{"formula": "NbIrSi", "sg": "F-43m", "xc": "LDA", "E_form [eV atom⁻¹]": -0.72}
{"formula": "Cu3Ti", "sg": "Pmmn", "xc": "HSE06", "density of states within about 0.4 eV of the Fermi energy [states/eV per atom]": 0.472}
{"formula": "CoPdMn2", "sg": "R-3m", "xc": "BEEF-vdW", "density of states within about 0.4 eV of the Fermi energy [states/eV per atom]": 0.885, "spin polarisation of the electronic states near the Fermi level [%]": -18.68, "largest single-site spin moment (m_max) [μ_B]": 3.562}
{"formula": "CaMgSbI", "case": "ultrathin sheet, two monolayers stacked with a 180° twist, iodine above calcium", "xc": "HSE06+D3", "VBM depth below vacuum [eV]": 5.57}
{"formula": "Pd3Pt3Cu4", "sg": "P2/c", "case": "2/2 superlattice", "xc": "HISS", "calculated bandgap [eV]": 0.00}
{"formula": "BaCaZn2Bi2H2", "sg": "Pm", "case": "2/2 superlattice", "xc": "r2SCAN", "hole effective mass (harmonic mean over directions) [mₑ]": 0.106}
{"formula": "Sb2S2Te", "case": "ultrathin sheet, parallel bilayer, S-on-S stacking", "xc": "r2SCAN+rVV10", "VBM depth below vacuum [eV]": 5.97}
{"formula": "ZnGePSb", "sg": "Cc", "xc": "LDA", "remark": "doubtful: it includes the strain energy of another functional's geometry", "E_form [eV atom⁻¹]": -0.05}
{"formula": "NbPd4", "sg": "I4/m", "xc": "PBEsol", "E_form [eV atom⁻¹]": -0.38}
{"formula": "Mn2NiPdAl4", "sg": "Pmmm", "case": "1/1 superlattice", "xc": "MACE-MPA-0 (machine-learned potential)", "E_form [eV atom⁻¹]": -0.52}
{"formula": "MoWBC2", "sg": "Imm2", "case": "3 + 3 superlattice", "xc": "PET-MAD-S 1.6 (machine-learned potential)", "volume [Å³/atom]": 9.2}
{"formula": "NbMoAs2", "sg": "Imm2", "case": "1/1 superlattice", "xc": "HSE06", "density of states within about 0.4 eV of the Fermi energy [states/eV per atom]": 0.320, "modulus of rigidity (Hill average) [GPa]": 113.6, "Young's modulus E in the Hill approximation [GPa]": 286.0, "ω_max(Γ) of the simulation cell [cm^-1]": 306.4, "ν_H": 0.259, "longitudinal wave velocity of the polycrystalline aggregate [km/s]": 6.396}